Q: What does r2SCAN+rVV10 give for Pt3Sn(111) bonded to β-gallia-structured gallium oxide (100)?
A: The vertical distance across the interface is 2.46 Å.